First-principles data

We ran r2SCAN+rVV10 on Mo(CO)6 on free-standing monolayer MoS2 with 1/16 of the top-layer S atoms removed (molecular adsorption, coverage 0.72 nm⁻²) (remark: not checked against measurements; at best metastable, as a reacted form is lower in r2SCAN+rVV10) and found that its electronic adsorption energy ΔE_ads, exothermic negative is -0.46 eV. When the band of the rock of SiH2 bonded to Ge and Si (mixed with the rock of SiH3 bonded to Si; one mode per cell) at the reacting site after the step Si2H6(g) → Si2H5* + H* (at two bonded surface atoms (bare Ge and bare Ge)) on otherwise H-saturated Si(110) surface (1.3 nm² per periodic cell) is calculated with DFT-PBEsol (remark: not checked against measurements; the product may have lower forms; less sure, as it couples to atoms that were held), the IR intensity per cell from the dynamic dipole normal to the surface is 0.5 km/mol. When the reaction Ta(NMe2)5 → Ta(NMe2)4* + NMe2* (dissociative adsorption) on bare, siloxane-bridged (0001) surface of α-quartz SiO2 (A_cell = 1.44 nm²) is calculated with r2SCAN+rVV10 (remark: so low a frequency is only rough), the lower bound on the imaginary barrier frequency ω‡ is 102 1/cm. When the gas-phase reaction HfCpCl3 → HfCl3 + Cp is calculated with PBE0-D3(BJ) (remark: not checked against measurements), the ΔS_rxn at 298 K and 1 bar is 191 J/(mol K). We ran HSE06 on r2SCAN+rVV10 geometries on a free-standing (011) film of 8 cation layers cut from polar orthorhombic (Pca21) Hf0.5Zr0.5O2 (polar axis c, Hf and Zr in alternate planes, with 1 × (3 O replaced by 2 N) on each face per 37 Å² cell) (remark: not checked against measurements; includes the effect of the field from its faces' net charge; the bare film is only metastable) and found that its net energy cost per swap of 3 O in the bare film for 2 N, supplied by NH3 with loss of H2O (negative if downhill) is 3.653 eV. We ran optB86b-vdW on a bilayer of α-In2Se3-type Al2Se3 (fourfold side down) midway between AbBcA BaAcB and AbBcA CbBaC stacking (site letters run upward through the stack, cations lowercase and anions uppercase) (remark: not checked against measurements; rough, as the gap is nearly or fully closed) and found that its ΔV (top vacuum − bottom vacuum) is -3320.7 mV. When the reaction cyclo[CCCHCHCHCH]* → cyclo[CCCCHCHCH]* + H* on Si-terminated tetragonal WSi2(112) precovered with 14.5 Si per nm² (slab cell with a surface area of 1.24 nm²) is calculated with RPBE//rev-vdW-DF2 (remark: the barrier may be far too high, as the path may not begin at the reactant's lowest pose; the surface itself rearranges; the search may have missed a lower arrangement of the layer), the transition-state energy relative to that on the clean surface, both referenced to the gas phase is 0.12 eV. When an In atom (with a share of the trapped electrons; neighbours O at 2.07, 2.14, 2.20, 2.28 and 2.43 Å; nearest metal In at 2.85 Å; 1.89 Å from the defect) at an O vacancy with one H 2.9 Å away (charge -1; as H on metal; the missing O was bonded to 3 In; the metals nearest to the vacant site are In at 1.9 Å, In at 1.9 Å, In at 2.0 Å, Zn at 2.9 Å and Ga at 3.5 Å) in amorphous InGaZnO4 (cooled at 3 K/ps) is calculated with LAK on r2SCAN geometries (remark: such values missed their lab check, which had only other elements; a learned potential made the glass; metals trap two of the electrons, and in HSE06 such forms are almost never as stable as charge +1; includes a lasting rearrangement of the glass; the sign means little, as η is near 1), the nuclear quadrupole interaction constant C_Q(¹¹⁵In) is -118 MHz and the quadrupole asymmetry parameter η is 0.97.